Simulation summary

Al₅In₃Ga₄Te₂Se₁₀, isolated sheet / r²SCAN (remark: doubtful: it includes the strain energy of another functional's geometry) / alloy formation energy referenced to the corresponding In₄Ga₂TeSe₅ and Al₄Ga₂TeSe₅ sheets -1.813 meV/atom